Computed values

1. Al₂B₄N₅P [C222, No. 21]: DFT (r2SCAN) mean nearest-neighbour (NN) distance of phosphorus for a coordination number of 2 1.864 Å